We ran GGA-PBEsol on Mg3Au4Zn (P4/mmm) and found that its bulk modulus is 102 GPa.
When Ba1 Pd1 Sr3 (I4mm) is calculated with PET-OMAD-S (machine-learned potential), the bulk modulus is 14 GPa.
We ran GGA-PBEsol on WNi3Zn2 (P4/mmm) and found that its bulk modulus is 200 GPa.
When As8 Ge1 Hg4 Si1 Sn2 (Amm2) is calculated with PET-MAD-S 1.6 (machine-learned potential), the bulk modulus is 61 GPa.